At the r²SCAN+rVV10 level, SiMe2(NMe2)2 adsorbed on Ir(111), with a quarter layer of O in fcc hollows (2×2) (coverage 0.98 per nm², intact) shows a shortest adsorbate–surface H–Ir distance of 1.87 angstrom, a largest adsorption-induced change in C-H bond length of 0.089 angstrom, a largest adsorption-induced change in C-N bond length of -0.048 angstrom and a largest adsorption-induced change in Si-N bond length of 0.031 angstrom.